r²SCAN+U predicts that MnInTaO6 [P4_2nm] has a 3d-projected electron count per Mn site in the occupied bands of 4.7, a DOS-weighted average of E − E_VBM over occupied Mn 3d states of -4.22 eV, a 5s-projected electron count per In site in the occupied bands of 0.5, a DOS-weighted average of E − E_VBM over occupied In 5s states of -5.53 eV, a 5p-projected electron count per In site in the occupied bands of 0.7 and a DOS-weighted average of E − E_VBM over occupied In 5p states of -3.91 eV. r²SCAN+rVV10 gives Ag2SnTe2 [C2/c] a V_zz at the Ag nucleus of 11.8 ×10²¹ V/m², an EFG asymmetry (Ag) of 0.51, a V_zz at the Sn nucleus of -6.90 ×10²¹ V/m² and an EFG asymmetry (Sn) of 0.70. DFT (r2SCAN) gives PdV4S8 [P6_3/mmc] a N(E_F) of 0.47 per eV per atom. DFT (r2SCAN) gives TiPd2Pt [P4/mmm] a density of states at the Fermi energy including spin-orbit interaction of 0.22 per eV per atom. DFT (r2SCAN) gives CaRhSbO6 [P-31c] a V_zz at the Sb nucleus of 6.62 ×10²¹ V/m², an EFG asymmetry (Sb) of 0.51, an absolute value of the nuclear quadrupole coupling constant of antimony of 86.9 MHz, a highest zero-field quadrupole resonance frequency of the Sb nuclei of 24.9 MHz, a V_zz at the O nucleus of -8.20 ×10²¹ V/m² and an EFG asymmetry (O) of 0.81. DFT (r2SCAN) gives Sr2Pd2Sn [Fdd2] a 4d-projected electron count per Pd site in the occupied bands of 9.6, an occupied Pd 4d band centre relative to E_F of -3.08 eV, a 5s-projected electron count per Sn site in the occupied bands of 1.5, an occupied Sn 5s band centre relative to E_F of -7.76 eV, a 5p-projected electron count per Sn site in the occupied bands of 3.6 and an occupied Sn 5p band centre relative to E_F of -2.49 eV. Measurements on Al2Se3 (defect wurtzite, P63mc) find a density of 3.91 g/cm³. r²SCAN+rVV10 predicts that Al2Se3 [I4_1md] has a shear modulus of 18.4 GPa, a modulus of elasticity of 45.7 GPa, a Poisson ratio (ν) of 0.24, a ρ of 3.55 g/cm³, a K of 29.0 GPa and an elastic anisotropy (universal index) of 1.4. DFT (r2SCAN) predicts that ScZr2Pd9 [P4/mmm] has a partial DOS of Sc 3d states at E_F per eV and Sc atom of 0.13, a partial DOS of Zr 4d states at E_F per eV and Zr atom of 0.19 and a partial DOS of Pd 4d states at E_F per eV and Pd atom of 0.022.